Pb2Sn2MgS5 in R3m, at 2 GPa by GGA-PBEsol -> N(E) within ~0.2 eV of EF 0.032 states/eV per atom
Al₄IrCeSi₂ in P4/mmm, no. 123 by mBEEF -> net spin moment 0.14 μB/atom
CuCoTi₄ in P4/mmm, no. 123, biaxial ε∥ = +1%, (110) plane by SCAN+rVV10 -> net spin moment 0.13 μB/atom
ScGeBiTe₄, sheet, +0.75% equibiaxial in-plane strain by r²SCAN -> me* 0.51 m_e